Calculated properties

Formula, Space group, System, Theory, Remark, Result
bare m-HfO2(001) surface, -, "O atom (bonded to C, and to 2 Hf of the surface) of intact adsorbed Mo(CO)6, adsorbate coverage of 0.95 per nm²", r2SCAN on r2SCAN+rVV10 geometries, "the surface is metastable, as it has a lower form; a bond of the surface opens", "Bader charge on O in the ground state -1.31 e; Bader atomic charge q(O) in the core-hole final state, hole charge counted -0.79 e; Bader electrons gained by the adsorbate upon core-hole creation (overestimates the charge transfer) 0.26"
amorphous InGaZnO_x (In/Ga/Zn molar ratio 1/1/2), -, "Zn atom (bonded to 4 O; 2.52 Å from the defect) at an O vacancy holding two H (charge +2; as one H on metal and a hydroxyl; the missing O was bonded to 2 In and 2 Zn; nearest metals Zn at 1.9 Å, In at 2.2 Å, In at 2.5 Å, Zn at 2.6 Å and Ga at 3.3 Å)", DFT-r2SCAN, "not checked against measurements; a learned potential made the glass; without the cell's charged background, about 0.2 eV higher per unit of positive charge; with the core hole its sign may differ", "initial-state ΔBE(Zn 1s) vs. the Zn mean in the defect-free film 0.19 eV; Zn 1s binding energy shift in the initial-state approximation, relative to the same atom without the defect 0.53 eV"
gaseous IrH(Me-amd)(OH)(CO)2, -, "Me-amd: N,N'-dimethylacetamidinate", ωB97X-D3(BJ), -, total dipole moment 1.95 D
"hydroxylated bixbyite Y2O3(111), with 3.1 bridging OH per nm², after replacing 0.5 OH per nm² by Br", -, "reaction OH(surface) + 1/2 Br2(g) → Br(surface) + 1/2 O2(g) + 1/2 H2(g), 1.94 nm² cell", r2SCAN+rVV10, not checked against measurements, mean energy of reaction for building up this coverage from zero 0.71 eV
reaction Ru(C2H5)Cp(CO)2* → Ru(cyclo[CCHCHCHCH])(C2H5)(CO)2* + H* on Ru(0001) precovered with 5.0 C2H5 per nm², -, in-plane cell area 1.59 nm², harmonic transition-state theory on optB88-vdW//rev-vdW-DF2, "the same calculation in rev-vdW-DF2 missed its lab check on clean surfaces' barriers; the layer rearranges into a higher form than its reference, and a lower one may exist; the search may have missed a lower arrangement of the layer; any barrier to entering the layer is left out; may be too fast, as any rise to the separated fragments isn't counted", "log10 of the reactive sticking probability at 300 °C, assuming no blocking by the layer -1.2"
Ir(111) (clean surface), -, "ordered monolayer of the amine C12H27N (R-NH2 → RNH2*, R = dodecyl), Γ = 3.93 molecules nm⁻², 1/cell", r2SCAN+rVV10 on rev-vdW-DF2 geometries, this kind of calculation missed its lab check; such changes were mostly too negative, work function difference (coated minus uncoated) -3.15 eV
free monolayer of h-BN, -, "recoil ejection of B from the surface, kick 25° from the outward normal at a random open azimuth to the B atom, which has 3 B-N bonds to the surface and is outermost, 4.06 nm² cell at 0 K", r2SCAN+rVV10 on r2SCAN geometries, not checked against measurements, "unrelaxed binding energy of B (cost of removal as a neutral atom, all atoms fixed) 16.97 eV"
amorphous InGaZnO_x (In/Ga/Zn molar ratio 2/1/3), -, "Zn atom (bonded to 4 O; 2.82 Å from the defect) at an O vacancy with one H 2.6 Å away (charge -1; as H on metal; the missing O was bonded to 3 In and 1 Zn; the metals nearest to the vacant site are In at 1.8 Å, Zn at 2.3 Å, In at 2.3 Å, In at 2.6 Å and Zn at 2.8 Å)", DFT-r2SCAN, "such values missed their lab check; a learned potential made the glass; it may ionize in a larger cell; metals trap two of the electrons, and in HSE06 such forms are almost never as stable as charge +1", C_Q (e²qQ/h) of ⁶⁷Zn 19.2 MHz; quadrupole asymmetry parameter η 0.58
CO2 on bare θ-TaN(0001) with an Ta outermost layer, -, 1.12 intact molecules per nm², rev-vdW-DF2, "the same calculation in r2SCAN+rVV10 missed its lab check; the surface is metastable, as it has a lower form; at best metastable, as a reacted form is lower in r2SCAN+rVV10", adsorption energy (negative if bound) -2.14 eV
amorphous InGaZnO_x (In/Ga/Zn molar ratio 1/3/6), -, "Ga atom (with a share of the trapped electrons; neighbours O at 1.89, 1.93 and 1.95 Å; nearest metal Zn at 2.55 Å; 2.29 Å from the defect) at interstitial H (charge -1; as a hydroxyl; nearest metals Ga at 2.3 Å, Zn at 2.3 Å, Zn at 2.6 Å, Zn at 2.7 Å and Zn at 2.8 Å)", HSE06 ΔSCF on r2SCAN geometries, "not checked against measurements; a learned potential made the glass; metals trap two of the electrons, and in HSE06 such forms are almost never as stable as charge +1; without the cell's charged background, about 0.2 eV higher per unit of positive charge", ΔBE(Ga 2p) relative to the Ga mean in the defect-free film -0.50 eV
Co, P63/mmc, "in tension along [10-10], other stresses relaxed", DFT-r2SCAN, "the same calculation in PBEsol missed its lab check; this functional wrongly puts hcp cobalt above fcc, which may make its peak early; in PBEsol an instability sets in before the peak", ideal strength in tension (first peak of the true stress vs. strain curve) 23.8 GPa
fluorinated m-ZrO2(-111) with 18.0 F/nm², -, "ligand transfer F* + AlCl(CH3)2 → Cl* + AlF(CH3)2, which hands Cl to a top Zr atom (originally bonded to 5 F and 3 O; already with 1 Cl in place of as many F), surface area of 1.33 nm² per cell", r2SCAN+rVV10, "this method missed its lab check on barriers; a lower path may exist; a more strongly bound state lies off this path; the ligand ends on another atom; the starting surface has a lower form; the surface is metastable, as it has a lower form", "overall barrier height with desorption, max(Ej − Ei) for state j after state i 1.54 eV"
a single Cu adatom on one layer of pseudomorphic Ru on W(110), -, -, DFT-PBEsol, the clean slab's structure differs between functionals; the added element's arrangement is assumed, "d(ad–Ru), shortest, most stable site 2.45 Å; vertical adatom height in the most favourable adsorption site, referenced to the clean surface's outermost atom 1.52 Å; atoms-in-molecules (AIM) charge at the lowest-energy site -0.03 e; absolute Hirshfeld spin moment of the adatom at its most stable site 0.00 μ_B"
freestanding Al2O3 thin film with (001) surfaces and 6 cation layers derived from the bulk θ structure (C2/m), -, "indices referred to a 11.8 × 2.9 × 5.6 Å cell, in-plane lattice parameters optimized, as-cut areas used, clean surfaces", r2SCAN+rVV10, not checked against measurements, average bond length d_avg of surface O coordinated to 4 metal atoms 1.98 Å; average q_Bader of surface O bound to 4 cations -1.68 e
hydroxyl-terminated hexagonal La2O3(0001) with a surface OH density of 10.0 nm⁻², -, "surface O atom (bonded to H and 2 La, and to Ta of the adsorbate; donating an H bond to O; 0.1 Å below the adsorbate-free surface's top heavy atom) beside the adsorbed product of the step O-H* + O-Ta(NMe2)4* → (O)2Ta(NMe2)3* + HNMe2 (earlier: Ta(NMe2)5 binds at O-H and loses NMe2 as HNMe2), adsorbate coverage of 0.83 per nm²", r2SCAN ΔSCF on r2SCAN+rVV10 geometries, "its lab check passed, but had no case like this; one of several forms of this termination; the surface is metastable, as it has a lower form; the product may have lower forms; a little less sure, as it converged slowly", "EB(O 1s) (adsorbate-free surface E_vac = 0, calibrated to one experimental line) 534.69 eV"
a-GaZnO (Ga:Zn = 5:1), -, "O atom (bonded to 3 Ga at 1.85 to 1.89 Å) (the lower in coupling of 2 such), pristine, quenched model 7", DFT-r2SCAN, such values missed their lab check; a learned potential made the glass, nuclear quadrupole coupling constant C_Q of ¹⁷O 5.00 MHz; quadrupole asymmetry parameter η 0.05
Re atom dissolved interstitially in amorphous Ni50Zr50, -, "largest interstitial voids as initial sites, relaxed, arithmetic mean over sites", PBEsol on r2SCAN geometries, the same calculation in r2SCAN missed its lab check; a learned potential made the glass; some hops end in hardly any well; other atoms move most in some hops; single hops understate the barrier to diffusion, lowest hopping barrier (single jump) 1.03 eV
1T-HfS2, P-3m1, Te on S's site, r2SCAN+rVV10, -, number of unpaired electrons in the +1 charge state 1; number of unpaired electrons in the 0 charge state 0.0
"N-adsorbed NiSi(010) (3.5 atoms/nm² on the bare surface, Pnma setting with b shortest)", -, "removal of one surface atom as Ni(g), surface area of 1.13 nm² per cell", r2SCAN+rVV10, "not checked against measurements; a rebuilt layer, which a real surface needn't reach; an upper bound; the starting surface has a lower form", "energy required for removal at the least strongly held site found, any ligands being taken from the surface 6.32 eV"
4H-silicon carbide, "P63mc, hexagonal", "(Mg_Si–Mg_Si) defect complex, 4H polytype, charge 0, spin 2, on the hexagonal site of Si and the quasi-cubic site of Si, about C1 symmetry, nucleus: Si with 4 C at 1.82 to 1.89 Å, 1.82 Å from the atom with the most spin", PBEsol on HSE06 geometries, a state with opposed spins is lower; the ground state is unsure; the isotropic part lacks core polarization, Fermi-contact hyperfine coupling a for silicon-29 6.23 MHz; ²⁹Si anisotropic HFCC A_aniso (A∥ = A_iso + 2A_aniso) -0.62 MHz
"MoOCl4 adsorbed on bare Ge(100), with buckled dimers (p(2×2))", -, "coverage 0.78 per nm², intact", ωB97M-V//r2SCAN+rVV10, "the same calculation in r2SCAN+rVV10 missed its lab check; at best metastable, as a reacted form is lower in r2SCAN+rVV10", adsorption energy (negative if bound) -3.82 eV
heavily doped Ge (Fd-3m) with Se substituting for 0.781% of the host atoms (3.4×10²⁰ cm⁻³), -, "periodic charge-neutral doping, pristine r2SCAN lattice constants, SOC not included, using the L-valley conduction band edge", DFT-r2SCAN, not checked against measurements; its carriers are neither clearly free nor bound, "shift of the lowest split CBM level upon doping -0.548 eV; unfolded spectral weight of the lowest component of the split conduction band minimum 10 %; E(2nd-lowest split CBM level, doped) − E_CBM(undoped) -0.017 eV; spectral weight of the second-lowest sublevel of the split CBM 74 %; energy shift due to doping of the third-lowest-lying level of the split conduction band bottom 0.214 eV; spectral weight of the third-lowest split conduction-band-edge level 9 %"
interstitial H near the interface of Si3N4 on Si(111), -, "2.4 Å into the Si from interface 1, bonded to 1 Si at charge +1, bonded to 1 Si at charge -1", DFT-HSE06, one site in one model; a metastable level; this method missed its lab check; includes rebonding, optical (vertical) transition level ε_opt(-1→0) above the valence band edge of Si 0.34 eV; lattice relaxation energy following the vertical -1 → 0 transition 0.58 eV; configuration-coordinate difference ΔQ between the 0 and -1 charge states 5.6 amu^½ Å
a Si dangling bond (backed by three Si) near the interface of HfSiO4 on Si(001), -, "0.5 Å into the Si from interface 2, the lower (001) face of Si against HfSiO4, total charge -1, reaction: Si-H + H in a bond of the channel → bare Si + H2", r2SCAN + harmonic transition-state theory, one path at one site in one model; the bonds that change differ from those named; only H's modes are counted; no tunnelling; the same calculation in HSE06 missed its lab check, "deuterium kinetic isotope effect (kH/kD) on the forward rate constant at 125 °C 3.5; deuterium kinetic isotope effect (kH/kD) on the forward rate constant at 400 °C 2.2; ratio of reverse rate constants for H and D, kr(H)/kr(D), at 125 °C 4.2; ratio of reverse rate constants for H and D, kr(H)/kr(D), at 400 °C 2.7"
the reaction C2H5* → CH3* + CH2* on Co/Si-terminated CoSi2(110), -, -, RPBE//rev-vdW-DF2, not checked against measurements, ΔE_rxn (species adsorbed separately) -0.12 eV
gas-phase reaction RuH2(PF3)4 → RuH2(PF3)3 + PF3, -, -, a collision-limit estimate on ωB97M(2)//PBE0-D3(BJ), not checked against measurements, upper-limit estimate of log10(k∞ / s⁻¹) at T = 200 °C -2.6; upper-limit estimate of log10(k∞ / s⁻¹) at T = 300 °C 1.3; upper-limit estimate of log10(k∞ / s⁻¹) at T = 400 °C 4.0
gaseous InMe(OEt), -, name: ethoxo(methyl)indium, binary-encounter-Bethe (BEB) theory on G0W0 levels//ωB97X-D3(BJ), this method missed its lab check, total electron ionization (EI) cross-section maximum 16.0 Å²
zinc-blende indium phosphide, -, "C_In, q = -1, C displaced from the lattice site after relaxation", r2SCAN + T-matrix, "not checked against measurements; the defect's scattering is probably a little low; a charged defect's resonance can depend on the cell's size; rough, as its electronic state depends on the k-points", lowest phonon scattering resonance frequency (sharp or broad) from phase-shift analysis 3.1 THz
a-InZnO (In:Zn = 1:5), -, "O atom (bonded to 4 Zn; 3.91 Å from the defect) at an O vacancy with one H 2.3 Å away (charge -1; as H on metal; the missing O was bonded to 1 In and 4 Zn; the metals nearest to the vacant site are Zn at 1.5 Å, Zn at 1.7 Å, Zn at 2.0 Å, Zn at 2.4 Å and In at 2.4 Å)", DFT-r2SCAN, "not checked against measurements; a learned potential made the glass; it may ionize in a larger cell; metals trap two of the electrons, and in HSE06 such forms are almost never as stable as charge +1; without the cell's charged background, about 0.2 eV higher per unit of positive charge; with the core hole its sign may differ", "initial-state ΔBE(O 1s) vs. the O mean in the defect-free film -0.25 eV; O 1s binding energy shift in the initial-state approximation, relative to the same atom without the defect -0.06 eV"
N vacancy near the interface of Si3N4 deposited on the polar faces of GaN, -, "Si3N4/GaN interface #1 (Ga-polar, (0001)), 5.1 Å on the amorphous Si3N4 side", DFT-r2SCAN, one site in one model; one charge is only metastable; the glass itself may hold the carrier; includes a wider rearrangement of the stack; its rebonding leaves an atom further out short of a bond; the same calculation in HSE06 missed its lab check, (+3/+1) charge transition level above the VBM of GaN 0.40 eV
a-InGaZnO4 obtained at a quenching rate of 3 K ps⁻¹, -, "In atom (bonded to 6 O; 3.53 Å from the defect) at an O vacancy (charge +2; the missing O was bonded to 2 In and 1 Ga; nearest metals In at 2.0 Å, Ga at 2.1 Å, Ga at 2.5 Å, In at 2.7 Å and Ga at 3.3 Å)", LAK on r2SCAN geometries, "such values missed their lab check, which had only other elements; a learned potential made the glass", ¹¹⁵In quadrupolar coupling constant C_Q -111 MHz
tetragonal PbTiO3, P4mm, interstitial Mn, DFT-HSE06, -, minimum Mn–O interatomic distance in charge state +3 1.85 Å; minimum Mn–O interatomic distance in charge state +2 1.87 Å; minimum Mn–O interatomic distance in charge state +1 1.87 Å